Simulation summary

Formula & Space group & Case & Theory & Remark & Highest zone-center phonon [cm⁻¹] \\
\hline
V2Al3 & C2/m & +2% uniaxial strain along [001], other dimensions held & HSE06 & without LO-TO splitting & 366 \\
CsRbCa$_{2}$Sb$_{2}$ & No. 99 & - & MACE-MPA-0 (machine-learned potential) & without LO-TO splitting & 179 \\
CuAuAg$_{4}$ & No. 12 & - & HISS & without LO-TO splitting & 172 \\
silver tetrathiotungstate & No. 121 & under uniaxial strain of +3% in the [100] direction, other dimensions fixed & r2SCAN+rVV10 & without LO-TO splitting & 451 \\
L21 NbRu$_{2}$Al & - & under uniaxial strain of +1.5% in the [111] direction, other dimensions fixed & PBEsol & without LO-TO splitting & 304 \\
La$_{2}$AsBi & No. 166 & - & optB88-vdW & without LO-TO splitting & 141 \\
MgIrGa & No. 107 & ε$_{biax}$ = -1% in the (001) plane & PET-OMat-S (machine-learned potential) & without LO-TO splitting & 304 \\
Ca1 Cd1 O2 & P3₁21 & in the SrCdO₂ lattice & r2SCAN & without LO-TO splitting & 444 \\
MgZrRhIn & F-43m & - & LDA & without LO-TO splitting & 259 \\
GaAl$_{3}$AsSb$_{3}$ & No. 38 & at p = 2 GPa & r2SCAN & without LO-TO splitting & 365 \\
Ti$_{2}$Co & No. 139 & at p = 2 GPa & HISS & without LO-TO splitting & 352 \\
MgCd$_{2}$Se$_{3}$ & No. 36 & +2% equibiaxial strain in (001), other strain components zero & HSE06 & without LO-TO splitting & 260 \\